First-principles data

| compound | symmetry | system | method | result |
|---|---|---|---|---|
| SnSiGe$_{2}$ | P$\bar{4}$m2, No. 115 | - | LDA+SOC | density of states within about 0.4 eV of the Fermi level 0.063 states/eV per atom |
| La$_{5}$Sn$_{3}$Cl | P6$_{3}$/mcm, No. 193 | - | DFT (LDA) | density of states within about 0.4 eV of the Fermi level 0.850 states/eV per atom |
| rutile-type iridium oxide | - | neutral vacant Ir site (VIr), supercell of 24 atoms | DFT-PBE | density of states within about 0.4 eV of the Fermi level 0.536 states/eV per atom |
| TiVSiGe | Pmm2 | In substituting for Si, 25% In | DFT (LDA) | density of states within about 0.4 eV of the Fermi level 0.751 states/eV per atom |
| hexagonal diiron phosphide | - | neutral vacant P site (VP) (site 2 of 2), supercell of 27 atoms | WC | density of states within about 0.4 eV of the Fermi level 0.958 states/eV per atom; spin polarisation near the Fermi level -25.37 %; net spin moment of the cell 27.66 μB; largest spin moment on one atom 2.232 μB |
| Co$_{3}$NiSi$_{4}$ | R3, No. 146 | neutral vacant Ni site (VNi), supercell of 32 atoms | DFT (LDA) | density of states within about 0.4 eV of the Fermi level 0.345 states/eV per atom |
| SnSi$_{3}$Ge$_{4}$ | Cm, No. 8 | - | DFT (LDA) | density of states within about 0.4 eV of the Fermi level 0.079 states/eV per atom |
| CdFeO2 | R-3m | - | DFT-PBEsol | density of states within about 0.4 eV of the Fermi level 0.606 states/eV per atom; spin polarisation near the Fermi level -93.63 %; largest spin moment on one atom 3.694 μB |